compound & space group & method & result \\
\hline
Sr$_{2}$Mg$_{3}$Ga & R$\bar{3}$m, No. 166 & r2SCAN meta-GGA & G 20.6 GPa; modulus of elasticity in tension 50.6 GPa; ν 0.23; calculated density 3.08 g/cc; bulk modulus under hydrostatic loading 30.8 GPa; A^U 0.25 \\
Ti12Sn3Bi & Pmmm & r2SCAN meta-GGA & net μ$_{spin}$ (SOC) 13.48 μB per formula unit \\
C14H16CuF6N8O6S2 & P-1 & r2SCAN+rVV10 & energy above the convex hull 304 meV/atom; energy of cohesion 4.58 eV atom⁻¹; calculated density 1.93 g/cc \\
C$_{13}$H$_{20}$Br$_{2}$O$_{5}$ & P1, No. 1 & r2SCAN+rVV10 & bulk-to-shear modulus ratio 2.99; longitudinal wave speed c$_{L}$ 3.01 km s⁻¹; transverse sound velocity 1.45 km s⁻¹; v$_{m}$ 1.63 km s⁻¹; Debye temperature θ$_{D}$ 229 K; κ$_{L}$,min 0.74 W/(m K) \\
HoYAc$_{2}$O$_{6}$ & P2$_{1}$/c, No. 14 & r2SCAN meta-GGA & V/N 15.9 A^3/atom \\
V5Mo4Co & P4/mmm & r2SCAN meta-GGA & wavelength of the dip in R(λ) 430 nm; R$_{min}$ at the reflectivity dip 57 % \\
V$_{6}$RuIr & Amm2, No. 38 & r2SCAN meta-GGA & L* (CIELAB colour) 82; a* (CIELAB colour) 2; yellowness (b*) 3; colour coordinate C* (CIELAB) 3 \\
Cs$_{2}$LiVS$_{4}$ & Fddd, No. 70 & HSE06 hybrid DFT & calculated band gap E$_{g}$ 2.62 eV \\
CaLa2Rh4Sn3 & P-4m2 & r2SCAN meta-GGA & absorptive part of the interband relative permittivity at 0.5 eV 54; absorptive part of the interband relative permittivity at 0.75 eV 38; absorptive part of the interband relative permittivity at 1 eV 30; absorptive part of the interband relative permittivity at 1.25 eV 18; absorptive part of the interband relative permittivity at 1.5 eV 15; absorptive part of the interband relative permittivity at 2 eV 20 \\
Y$_{8}$Sn$_{5}$Sb & I$\bar{4}$, No. 82 & r2SCAN meta-GGA & first-neighbor distance r(Y–Sn) 3.08 Å; first-neighbor distance r(Y–Sb) 3.10 Å \\
Hf$_{5}$CN$_{4}$ & R$\bar{3}$m, No. 166 & r2SCAN meta-GGA & L* (CIELAB colour) 94; a* (CIELAB colour) -7; yellowness (b*) 33; colour coordinate C* (CIELAB) 34 \\
TaCoNiZn & F$\bar{4}$3m, No. 216 & r2SCAN meta-GGA & ε$_{1}$ at 633 nm 4.9; ε$_{2}$ at 633 nm 35 \\